We ran r2SCAN on HSE06 geometries on a selenium substitutional on oxygen in InGaZnO₄ (space group P2/m, no. 10) (Ga and Zn ordered in rows, charge +3, spin 1/2, on the O site with 1 Ga and 3 In at a mean 2.15 Å, about C1 symmetry, nucleus: In with 6 O at 2.15 to 2.27 Å, 3.2 Å from the atom with the most spin) (remark: this charge is never the stable one) and found that its NQCC of ¹¹⁵In is 187 MHz and its N↑ − N↓ in the atom's Voronoi cell is -0.003 electrons.
We ran r2SCAN+rVV10 on the etch step (*O)2Si(OH)2 + HF(g) → (*O)SiF(OH)2 + *OH (HF breaking the Si-O back bond) on silanol-terminated alpha-quartz SiO₂ (0001) surface, 9.7 OH nm⁻², all geminal (1.44 nm² surface cell) and found that its difference in zero-point energy between the transition state and the adsorbed state (TS minus adsorbed) is -0.04 eV, its zero-point energy correction to the transition-state energy, relative to the separated reactants is 0.04 eV, its zero-point correction to the adsorption energy before reaction is 0.09 eV and its zero-point energy correction to the reaction energy, from separated reactants to product is 0.11 eV.
We ran ωB97M-V//ωB97X-D3(BJ) on the gas-phase dissociation TaCl3Br2⁺ (rearranged) → TaCl2Br2 + Cl⁺ (remark: not checked against measurements) and found that its energy change on dissociation at 0 K is 6.96 eV.
When the gas-phase abstraction MoCl4 + CH3 → MoCl3 + CH3Cl is calculated with transition-state theory with Eckart tunneling on ωB97M-V//ωB97X-D3(BJ) (remark: not checked against measurements), the log10 of the per-collision reaction probability at 100 °C in the high-pressure limit is -8.8, the log10 of the per-collision reaction probability at 200 °C in the high-pressure limit is -7.7, the log10 of the per-collision reaction probability at 300 °C in the high-pressure limit is -6.9 and the log10 of the per-collision reaction probability at 400 °C in the high-pressure limit is -6.4.
When gaseous ZrC14H28O5, the monomer of Zr2(acac)2(OiPr)6 (from the crystal with space group P-1, 1 formula unit per primitive cell) is calculated with rev-vdW-DF2, the dipole moment is 2.57 D and the harmonic wavenumber of the lowest-frequency vibrational mode is 10 cm-1.
When Al(NMe2)3 adsorbed on bare TiN(100) (undissociated, 0.86 molecules/nm²) is calculated with rev-vdW-DF2, the shortest bond from adsorbate N to surface Ti is 2.29 Å.
We ran transition-state theory on PBEsol with r2SCAN+rVV10's prefactor on a single adatom of Ru on Cu(100) with one quarter of its top-layer sites taken by Au (remark: not checked against measurements; the adatom is metastable, as it's lower once it enters or rearranges the surface; the added element's arrangement is assumed) and found that its single-path hopping rate in the most favourable direction at 25 °C is 0.37 s⁻¹, its single-path hopping rate in the most favourable direction at 100 °C is 160 s⁻¹, its single-path hopping rate in the most favourable direction at 250 °C is 160000 s⁻¹ and its single-path hopping rate in the most favourable direction at 400 °C is 7.2e+06 s⁻¹.
When a freestanding (0001)-oriented film of wurtzite AlN (P63mc, 6 cation layers thick) (2×2 surface unit cell, area 33 Å², 4 Cl⁻ added to the positively charged face and an equal number of H⁺ to the negatively charged face) is calculated with r2SCAN+rVV10 (remark: not checked against measurements; unsure, as the film's gap is nearly or fully closed in r2SCAN+rVV10; sensitive to the arrangement of H), the vacuum level difference between the polar faces (positive minus negative) is 4.90 eV.
When gaseous ReF4 (name: rhenium tetrafluoride) is calculated with PBE0-D3(BJ)//ωB97X-D3(BJ) (remark: not checked against measurements), the VIE is 10.94 eV, the ionization energy (adiabatic) is 9.74 eV and the vertical electron affinity is 2.79 eV.
When dissociative electron capture by gaseous TiCl₂Br₂ to give TiClBr₂ + Cl⁻ is calculated with PBE0-D3(BJ)//ωB97X-D3(BJ) (remark: not checked against measurements), the thermochemical reaction threshold ΔE(0 K) is 0.28 eV.
We ran harmonic transition-state theory on r2SCAN+rVV10//rev-vdW-DF2 on the reaction cyclo[C(CH2)CHCHCHCH]* → cyclo[C(CH)CHCHCHCH]* + H* on Rh(211) (remark: the same calculation in rev-vdW-DF2 missed its lab check on barriers; the slab's lower magnetic state isn't used) and found that its log10 of the forward rate constant in s⁻¹ at 200 °C is 6.0, its log10 of the forward rate constant in s⁻¹ at 300 °C is 7.2, its log10 of the forward rate constant in s⁻¹ at 400 °C is 8.0, its log₁₀(k_−1/s⁻¹), reverse step, per site with θ = 1 for each reacting adsorbate, T = 300 °C is 7.9 and its log10 of the fraction of gas-phase collisions with the surface that lead to reaction at 300 °C is 0.0.
When In on Zn's site next to a vacancy of Zn in wurtzite ZnO (space group P63mc) (charge +1, spin 1, about Cs symmetry, nucleus: In with 4 O at 1.99 to 2.14 Å, part of the defect, 4.57 Å from the atom with the most spin) is calculated with DD-PBE0 on HSE06 geometries (remark: the sign means little, as η is near 1), the NQCC of ¹¹⁵In is 228 MHz.
When an O atom (bonded to 2 In and 1 Ga; 2.52 Å from the defect) at interstitial H (charge -1; as H on metal; nearest metals In at 1.9 Å, In at 2.0 Å, Ga at 2.8 Å, Ga at 3.2 Å and In at 3.4 Å) in amorphous In-Ga-O with In:Ga = 3:1 is calculated with HSE06 on r2SCAN geometries (remark: such values missed their lab check; a learned potential made the glass; usually not the lowest form at this charge), the C_Q(¹⁷O) is 5.33 MHz.
When the Ti(OH)₃-NH₂ + HCl reaction in water (Ti–N cleavage, cluster model of an oxidized Ti nitride surface) (route starting with metal binding of the new group, in 1 M pre-associated etchant with 3 extra explicit solvent waters) is calculated with ωB97M-V/SMD//B3LYP-D4 (remark: this method missed its lab check; includes the metal's uptake of water; the metal may hold too few waters), the Gibbs free energy of the product complex relative to the separated reactants at 25 °C is -44.4 kJ/mol.
We ran optB88-vdW//rev-vdW-DF2 on the surface reaction AlH₂Cl* → AlHCl* + H* on the Al-terminated γ-TiAl(110) surface (remark: the same calculation in rev-vdW-DF2 missed its lab check) and found that its apparent activation barrier, referenced to the gas-phase reactant is -1.87 eV.
When gaseous CF3O (name: trifluoromethoxy radical) is calculated with PBE0-D3(BJ)//ωB97X-D3(BJ) (remark: this method's mean absolute error is over its lab check's limit), the EA (adiabatic) is 4.31 eV.